NiAs-type BaO (space group P63/mmc)
functional: DFT (r2SCAN)
length of lattice vector a: 3.785 Å
c-axis length: 6.615 Å
calculated density: 6.204 g/cm3
mean nearest-neighbour (NN) spacing: 2.740 Å
experiment: BaO (Fm-3m): density = 5.992 g/cm³

rhombohedral MgTi2C (space group R-3m, #166)
functional: DFT (r2SCAN)
length of lattice vector a: 3.089 Å
c-axis length: 22.30 Å
calculated density: 3.571 g/cm3
mean nearest-neighbour (NN) spacing: 2.353 Å

rhombohedral Zn6S3Se2Te (space group R3m, #160)
functional: DFT (r2SCAN)
length of lattice vector a: 3.962 Å
c-axis length: 58.36 Å
calculated density: 4.860 g/cm3
mean nearest-neighbour (NN) spacing: 2.386 Å

triclinic RbCdSbBr3Cl3 (space group P1, #1)
functional: DFT (r2SCAN)
length of lattice vector a: 7.031 Å
unit cell dimension b: 7.062 Å
c-axis length: 7.367 Å
calculated density: 3.476 g/cm3
mean nearest-neighbour (NN) spacing: 2.763 Å
d_min(Sb–first shell): 2.660 Å

tetragonal Rb2MnCl4 (space group I4/mmm, #139)
functional: hybrid DFT (HSE06)
length of lattice vector a: 5.084 Å
c-axis length: 16.28 Å
calculated density: 2.902 g/cm3
mean nearest-neighbour (NN) spacing: 2.753 Å
experiment: a = 5.051 Å (K2NiF4 type, X-ray powder diffraction), density = 2.96 g/cm³ (K2NiF4 type, pycnometry)

orthorhombic Mg3Y6Cu2Ni (space group Cmmm, #65)
functional: DFT (r2SCAN)
length of lattice vector a: 4.921 Å
unit cell dimension b: 14.75 Å
c-axis length: 7.975 Å
calculated density: 4.544 g/cm3
mean nearest-neighbour (NN) spacing: 3.046 Å
d_min(Ni–first shell): 2.926 Å

rhombohedral Ba2NF (space group R-3m, #166), at 2 GPa
functional: DFT (r2SCAN)
length of lattice vector a: 3.955 Å
c-axis length: 19.61 Å
calculated density: 5.769 g/cm3
mean nearest-neighbour (NN) spacing: 2.770 Å
d_min(F–first shell): 2.890 Å
longest F bond length in the first coordination shell: 2.890 Å

BaIn2Te4 (space group I422)
functional: hybrid DFT (HSE06)
length of lattice vector a: 8.667 Å
c-axis length: 7.146 Å
calculated density: 5.428 g/cm3
mean nearest-neighbour (NN) spacing: 2.933 Å
average distance between Te and its 2 nearest neighbours: 2.812 Å

tetragonal ordered Cs0.25K0.75H (space group I4/mmm, #139), at 4.5 GPa
functional: DFT (r2SCAN)
length of lattice vector a: 5.475 Å
c-axis length: 10.84 Å
calculated density: 2.598 g/cm3
mean nearest-neighbour (NN) spacing: 2.644 Å
d_min(Cs–first shell): 2.738 Å
longest Cs bond length in the first coordination shell: 2.897 Å

orthorhombic MnFeInGa (space group Pmmm, #47), -2% biaxial strain in the (010) plane
functional: DFT (r2SCAN)
length of lattice vector a: 3.825 Å
unit cell dimension b: 3.882 Å
c-axis length: 4.078 Å
calculated density: 8.098 g/cm3
mean nearest-neighbour (NN) spacing: 2.725 Å
d_min(In–first shell): 2.725 Å

orthorhombic YCoIn2 (space group Cmcm, #63)
functional: DFT (r2SCAN)
length of lattice vector a: 4.260 Å
unit cell dimension b: 10.26 Å
c-axis length: 7.501 Å
calculated density: 7.649 g/cm3
mean nearest-neighbour (NN) spacing: 2.716 Å

cubic ErAuCu4 (space group F-43m, #216)
functional: DFT (PBEsol)
length of lattice vector a: 7.004 Å
calculated density: 11.95 g/cm3
mean nearest-neighbour (NN) spacing: 2.609 Å
d_min(Cu–first shell): 2.462 Å
longest Cu bond length in the first coordination shell: 2.490 Å
experiment: a = 7.079 Å (AuBe5 type, 298 K, annealed at 500 C, value read from a graph, X-ray powder diffraction)